Calculated properties

Within GGA-PBEsol, B on the C site in trigonal Na2PdC2 (P-3m1) (-2% biaxial strain in the (0001) plane (indexed on the ordered cell), 1 in 12) is found to have a lattice constant a of 4.370 Å, a lattice constant c of 5.253 Å, a mean distance from the doped site to its nearest neighbour of 1.399 Å and a change in volume per atom of 0.474 %.
Within PBE+D3(BJ), an isolated sheet of monoclinic PbCdI4 (P2/m) (2-layer stack) is found to have a mean distance to the nearest neighbour of 3.060 Å, a height between the outermost atoms of 10.62 Å and a mean spacing of the layers of 6.910 Å.
Within DFT-LDA, a sheet of Cu2WS2Se2 (P2) (2 layers) is found to have an electron affinity of 4.3 eV.
A neutral In monovacancy in tetragonal InGa2P3 (I-4m2) (30-site supercell, all Δμ = 0 relative to the elemental phases) was studied in MACE-MPA-0 (machine-learned potential), where its formation energy equals 2.2 eV.
cubic ordered Si0.375Ge0.625 (P-43m) was studied in DFT-LDA, where its calculated widest gap near the Fermi level equals 0.304 eV and its calculated gap between filled and empty levels equals 0.304 eV.
An isolated sheet of trigonal SnSTe (P3m1) (4-layer stack) was studied in r2SCAN+D3(BJ), where its calculated band gap equals 0.0 eV.
Within r²SCAN, the (11-20) hexagonal TiNbN2 surface (P-6m2) (thickness t = 4.4 Å) (remark: doubtful: it includes the strain energy of another functional's geometry) is found to have a surface energy of 2.9 J/m².
the (10-10) hexagonal MoGe surface (P6/mmm) (thickness t = 15.6 Å) was studied in GGA-PBE, where its calculated band gap equals 0.0 eV.
the (110) body-centered cubic niobium surface (thickness t = 9.4 Å) was studied in GGA-PBE, where its mean distance to the nearest neighbour equals 2.771 Å, its distance between the film's outermost nuclei equals 6.808 Å and its shortest distance between two atoms equals 2.771 Å.
A neutral Al monovacancy in θ-Al2Cu (24-atom cell, Cu-rich growth conditions) was studied in DFT-LDA, where its formation energy equals 1.3 eV.
the (11-20) rhombohedral Ge4Si3C surface (R3m) (thickness t = 9.4 Å) was studied in GGA-PBEsol, where its density of states within about 0.2 eV of the Fermi level equals 0.252 states/eV per atom.
Zn substituting for Al in B20 PtAl (P213) (1 in 16) was studied in PET-OMat-S (machine-learned potential), where its substitution energy equals 1.0 eV.